Simulation summary

formula; space group; case; theory; remark; result
MoP; P-6m2; free-standing 1.13 nm thick (11-20) film, 7 atomic layers, with 5.6 O atoms/nm² adsorbed in an ordered layer on the top face; RPBE on rescaled r2SCAN geometries; functionals differ widely on its moments; Fermi-level DOS normalized per conductor atom 0.513 states/(eV atom)
Si(001)-(2×1):H surface (termination intact outside the sites involved); -; "band of the Si-Ge stretch of GeH3 bonded to Si (mixed with the motion of the slab's own bonds; one mode per cell) at the reacting site after the step Ge2H6(g) → GeH3* + GeH3* (at the two atoms of one dimer (bare Si and bare Ge)), in-plane cell area of 2.4 nm²"; r2SCAN+rVV10; "the product may have lower forms; less sure, as it couples to atoms that were held"; "ν̃_harm 416 cm⁻¹; harmonic wavenumber ν̃ of the deuterated analogue (D instead of H) 419 cm⁻¹"
hexagonal La2O3; -; zirconium–strontium complex (Zr_La–Sr_La), most favourable atomic arrangement for each defect charge; DD-r2SCAN; not checked against measurements; "relaxation volume of the defect with charge 0 -6.2 Å^3; slope of the defect formation energy versus biaxial strain in the (001) plane (tensile positive) for charge state 0 105 meV/%; minimum ∂E_form/∂ε over orientations, uniaxial tension along [100] with lateral relaxation, charge state 0 -20 meV/%; highest slope of formation energy vs. tensile strain among defect orientations, uniaxial stress along [100], charge 0 41 meV/%"
orthorhombic Sb2Se3; Pnma; tungsten interstitial defect (W_i); DD-RSH-CAM; "a lower state may be missing; spin-orbit coupling matters here, and is left out; less sure for a partly filled d or f shell; a charge may not be stable; this method missed its lab check"; "(-2/-3) CTL above the VBM 1.20 eV; (-2/-3) CTL below the CBM 0.18 eV; (-3/-4) CTL above the VBM 1.23 eV; (-3/-4) CTL below the CBM 0.14 eV"
diamond-cubic Ge; Fd-3m; sulfur–sulfur complex (S_Ge–S_Ge), most favourable atomic arrangement for each defect charge; r²SCAN; -; "P_min (q = +2, E_F at VBM), lowest principal value of the elastic dipole tensor P_ij (P > 0 for expansion) -3.1 eV; second-largest principal value of the elastic dipole tensor P_ij at q = +2 with the Fermi level at the valence band edge (positive sign for expansion) -3.1 eV; largest eigenvalue of the defect force-dipole tensor at charge +2, with the Fermi level at the valence band edge (positive when the defect expands the lattice) 14.3 eV"
N vacancy near the interface of a Si3N4 layer on the polar faces of Al0.25Ga0.75N; -; 0.8 Å into the Al0.25Ga0.75N from interface 2, the N face, (000-1), of Al0.25Ga0.75N against Si3N4, total charge +1, reaction: the N vacancy + H2 → 2 H on its cations; HSE; "one path at one site in one model; the start was held apart, and is no minimum; the H2 is bound to the site; a doubtful saddle; no saddle lies above both ends; the climb out of an intermediate well exceeds this barrier; more than one step, with one saddle converged; not checked against measurements"; activation energy of the forward reaction 0.00 eV
bare Au(111) substrate; -; ordered monolayer of the amine C12H27N (R-NH2 → RNH2*, R = dodecyl); optB88-vdW on rev-vdW-DF2 geometries; "this kind of calculation missed its lab check; without the herringbone reconstruction; at one density or more, not every molecule is bonded to the surface"; most stable coverage by energy per molecule (among 3.92, 4.58 and 5.49) 5.49 molecules/nm²
hydroxylated m-HfO2(-111) with 2.3 terminal OH, 2.3 bridging OH and 2.3 H2O per nm²; -; "O atom (bonded to H and C; donating an H bond to O) of intact adsorbed HCOOH, surface concentration Γ = 0.76 nm⁻²"; PBEsol ΔSCF on r2SCAN+rVV10 geometries; "not checked against measurements; at best metastable, as a reacted form is lower"; O 1s core-level shift (CLS) from the O with H and C as bonded neighbors in an isolated HCOOH molecule -2.61 eV
zircon-type ZrSiO4; -; vacancy–fluorine complex (V_O–F_O), in the q = +1 charge state; r²SCAN; -; net atomic charge from Bader analysis for one O atom 5.0 Å from the center of the defect -1.46 e
amorphous mixed oxide of indium, gallium and zinc in the atomic proportions 3:1:1; -; "O atom (bonded to 3 In and 1 Zn; 3.08 Å from the defect) at an O vacancy (charge +2; the missing O was bonded to 3 In; nearest metals In at 2.2 Å, In at 2.5 Å, In at 3.1 Å, Ga at 3.5 Å and In at 3.5 Å)"; HSE06 on r2SCAN geometries; "such values missed their lab check; a learned potential made the glass"; NQCC C_Q for ¹⁷O 2.15 MHz
zinc-blende GaAs; F-43m; beryllium–arsenic complex (Be_Ga–As_Ga), most favourable atomic arrangement for each defect charge; HSE; -; "(+1/0) CTL above the VBM 0.71 eV; pressure coefficient of the (+1/0) transition level relative to the valence band maximum 15 meV/GPa; pressure derivative of the (+1/0) level depth below the conduction-band minimum 102 meV/GPa"
Zn_Hf near the a-HfO2/a-InGaZn4O7 interface; -; a-HfO2 side, 1.1 Å from interface 2, site with 6 O nearest neighbors; TASK; "one site in one model; a metastable level in HSE06; not converged with the cell's size; the same calculation in HSE06 missed its lab check"; Fermi level above the amorphous InGaZn4O7 VBM at which charge states -1 and -2 have equal formation energy 0.38 eV
bixbyite In2O3; -; selenium at the oxygen position (Se_O), 1E20 defects/cm3 of charge +4, Se shifted off its lattice site (interstitial-like, adjacent vacancy), phonon scattering by carriers not included; r2SCAN + T-matrix and Boltzmann transport; "this method missed its lab check on dopants that give free carriers; the defect's scattering is probably a little low"; lattice thermal conductivity at room temperature with defect scattering from force-constant changes only 7.66 W/m·K
CH3CH(CH3)OH* → CH3CH(CH3)O* + H* on Rh(111) at a MeCp precoverage of 1.9 nm⁻²; -; in-plane cell area 1.57 nm²; r2SCAN+rVV10//rev-vdW-DF2; "the same calculation in rev-vdW-DF2 missed its lab check on clean surfaces' barriers; any barrier to entering the layer is left out; the slab's lower magnetic state isn't used"; E_a,app (from the gas-phase reactant) -0.22 eV
Cl occupying the oxygen site in amorphous 1:1:4 In-Ga-Zn oxide; -; oxygen site, nearest neighbors in the defect-free cell: Ga 1.84 Å, Zn 1.99 Å, In 2.18 Å, Zn 2.25 Å; HISS; "a learned potential made the glass; not checked against measurements; one site in one model"; Fermi level, counted upwards from the conduction band minimum, at which the ion takes two electrons and parts into a neutral O vacancy and a distant ion (charge +1) -0.06 eV
β-Ga2O3; C2/m; iron–calcium complex (Fe_Ga–Ca_Ga), charge -1, spin 5/2, on the Ga site with 6 O at a mean 2.00 Å and the Ga site with 6 O at a mean 2.00 Å, about C1 symmetry, nucleus: O with 2 Ga at 1.82 to 1.92 Å and 1 Fe at 1.98 Å, 1.98 Å from the atom with the most spin; PBEsol on HSE06 geometries; -; "isotropic ¹⁷O hyperfine constant A_iso -13.8 MHz; ¹⁷O anisotropic HFCC A_aniso (A∥ = A_iso + 2A_aniso) -2.28 MHz; net unpaired spin inside the atomic Voronoi polyhedron 0.155 electrons"
wurtzite AlN; P63mc; hafnium at the aluminum position (Hf_Al), charge -1, spin 1, about Cs symmetry, nucleus: Al with 4 N at 1.87 to 1.91 Å, 3.35 Å from the atom with the most spin; DD-PBE0 on HSE06 geometries; "the ground state is unsure; the isotropic part lacks core polarization"; "isotropic hyperfine parameter a for ²⁷Al 18.1 MHz; axial part b of the aluminum-27 hyperfine interaction (A∥ = A_iso + 2b) 0.93 MHz"
In-Zn-O in the amorphous phase (In:Zn at. ratio 1:1); -; "O atom (bonded to 3 In and 1 Zn; 2.93 Å from the defect) at an O vacancy holding two H (charge +2; as one H on metal and a hydroxyl; the missing O was bonded to 2 In and 2 Zn; nearest metals Zn at 1.9 Å, In at 2.1 Å, Zn at 2.6 Å, In at 3.0 Å and In at 3.6 Å)"; r²SCAN; "such values missed their lab check; a learned potential made the glass"; "NQCC C_Q for ¹⁷O -2.22 MHz; asymmetry η_Q of the quadrupole coupling tensor 0.86"
initially bare W(110), then modified (added O: 3.5 per nm²); -; recoil ejection of WO from the surface, kick along the outward normal to the group WO as a whole with ligands that it shared with its neighbours, which has 10 W-W and 2 O-W bonds to the surface and whose W lies 1.15 Å below the highest atom, 0.85 nm² cell at 0 K; PBEsol on r2SCAN geometries; the same calculation in r2SCAN missed its lab check on differences between elements' cohesive energies; unrelaxed binding energy of WO (cost of removal as a neutral unit, all atoms fixed) 13.99 eV
Ga-Zn-O in the amorphous phase (Ga:Zn at. ratio 1:2); -; "O atom (bonded to 2 Ga and 2 Zn; 3.91 Å from the defect) at an O vacancy (charge +2; the missing O was bonded to 1 Ga and 2 Zn; nearest metals Zn at 1.8 Å, Ga at 1.9 Å, Zn at 2.2 Å, Ga at 3.1 Å and Zn at 3.4 Å)"; HSE06 on r2SCAN geometries; "such values missed their lab check; a learned potential made the glass; includes a lasting rearrangement of the glass"; NQCC C_Q for ¹⁷O -2.89 MHz
2H-MoSe2 (P63/mmc) with Tc on 4.17% of the Mo sites (6.7×10²⁰ cm⁻³); -; bulk layered crystal, periodic array of neutral dopants, at the undoped r2SCAN+rVV10 lattice, site symmetry mm2, no spin-orbit coupling; TASK on r2SCAN+rVV10 geometries; "not checked against measurements; another form is close in energy, and other methods may prefer it; one dopant per cell can't show mixed charge states"; number of free charge carriers in the host bands per impurity atom 0.00
an adatom of Co on free-standing monolayer 1T-HfS2; -; -; HSE; -; "stable charge state at midgap Fermi level 1 e; largest stable q (signed) 2 e; minimum stable charge state 0.00 e"
rhombohedral LaAlO3; -; vacancy–magnesium complex (V_O–Mg_Al), charge -1, atom: Al with 5 O at 1.91 Å, 1.9 Å from the defect; HSE06 ΔSCF on r2SCAN geometries; such values missed their lab check, which had only other elements; Al 2p core-level shift relative to the perfect crystal -0.66 eV
bare β-Si3N4(10-10); -; Cl atom (bonded to Si, and to Si of the surface) of intact adsorbed SiCl4, coverage 0.76 per nm²; HSE06 ΔSCF on r2SCAN+rVV10 geometries; "not checked against measurements; at best metastable, as a reacted form is lower"; Cl 2p3/2 core-level shift (CLS) from the line of Cl bound to Si in gas-phase SiCl4 0.63 eV
Ni3Si; Pm-3m; Pd impurity, chemical potentials bounded by the elemental phases or spontaneous vacancy formation, competing compounds not considered; r²SCAN; not checked against measurements; "equilibrium E_a for interstitial diffusion from the ground-state site, Ni-rich 4.92 eV; equilibrium E_a for interstitial diffusion from the ground-state site, Si-rich 5.50 eV"
WC; P-6m2; migration of the boron interstitial, the diffusing boron pushes a host carbon atom off its site and takes its place along the way; r²SCAN; "not checked against measurements; a lower path may have been missed"; "E_m (3D diffusion, without ZPE) 5.44 eV; E_m (3D diffusion, with ZPE) 5.42 eV"
GaSb; F-43m; tensile loading in the [221] direction, uniaxial stress state; GGA-PBEsol; -; "true stress at 15% tensile strain 8.62 GPa; true stress at 17.5% tensile strain 8.93 GPa; true stress at 20% tensile strain 8.87 GPa"
amorphous InGaZnO4 with 6.9 OH per nm²; -; "Cl atom (in Cl2Si; bonded to Si; one of 2 alike) of the adsorbed product of the step O-H* + O-SiCl3* → (O)2SiCl2* + HCl (earlier: SiCl4 binds at O-H and loses Cl as HCl), coverage 0.86 per nm²"; r2SCAN on r2SCAN+rVV10 geometries; "one small patch, and a learned potential made the glass; the surface is metastable, as it has a lower form; the product may have lower forms"; "net Bader charge of the chlorine atom in the ground state -0.76 e; final-state Bader charge of Cl, including the core-hole charge 0.04 e; ΔN_Bader of the adsorbate (core-hole state minus ground state, overestimates charge transfer) 0.16; peak-to-peak variation of the initial-state chlorine 2p3/2 shift among like atoms 0.17 eV"
OsAl; Pm-3m; vacancy-mediated zirconium diffusion, initial Zr substitution on the Os sublattice with an Os vacancy, most stable pair places Zr on an Al site, chemical-potential bounds set by the pure elements or zero vacancy formation energy, no other compounds considered; optB86b-vdW on r2SCAN geometries; "the same calculation in r2SCAN missed its lab check; an upper bound; diffusion in real samples may be far faster"; "activation energy of diffusion with equilibrium vacancies, Os-rich 4.11 eV; activation energy of diffusion with equilibrium vacancies, Al-rich 3.37 eV"
ZrSSe (Se-Zr-S from the top) on ZrSe2 halfway between AbC AcB and AbC BaC stacking; -; anion positions in capital letters, lowest plane first, strained to remove the lattice mismatch; optB86b-vdW; not checked against measurements; electrostatic potential step Δφ across the slab (vacuum above minus below) -42.4 mV
MgZnSe2; P-4m2; Mn on Zn's site, an ordered alloy, with the pure elements as reservoirs; rev-vdW-DF2 with HSE06 band edges; not checked against measurements; "E_form (E_F at midgap) 0.51 eV; most stable charge state with the Fermi level at midgap 0.00 e"
amorphous SiOCN network in which 11% of the atoms are hydrogen (simulation cell Si40O40N18C10H14); -; reaction Si-O + CH3OH → Si-OCH3 + H-O of one molecule with one Si-O bond, attack on Si bonded to 2 O and 2 N, cleaving one typical 1.62 Å bond to O that bridges 2 Si at 130°; rev-vdW-DF2 on r2SCAN+rVV10 geometries; "barely checked against measurements; the glass is a bond-switching model; probably about 0.2 eV too low, to judge by coupled cluster on molecules"; "TS energy (relative to the isolated molecule and bare glass) 2.45 eV; E_a (from the molecule's lowest state next to the bond) 2.49 eV"